When CuRh$_{8}$ (I4/mmm, #139) is calculated with mBEEF, the density of states within about 0.2 eV of the Fermi level is 1.572 states/eV per atom.
When Co$_{5}$Rh$_{2}$ (R$\bar{3}$m, #166) is calculated with DFT (PBEsol), the density of states within about 0.2 eV of the Fermi level is 1.275 states/eV per atom, the shear modulus (Hill average) is 123.3 GPa, the Young's modulus (Hill average) is 315.8 GPa, the elastic constant C11 is 447.0 GPa, the elastic constant C12 is 160.0 GPa and the elastic constant C13 is 124.6 GPa.
When PdTa$_{4}$ (Fmmm, #69) is calculated with HISS, the density of states within about 0.2 eV of the Fermi level is 0.715 states/eV per atom.
We ran mBEEF on VNi2Ga (Fm-3m) and found that its density of states within about 0.2 eV of the Fermi level is 0.728 states/eV per atom and its mean Fermi velocity is 2.873 10⁵ m/s.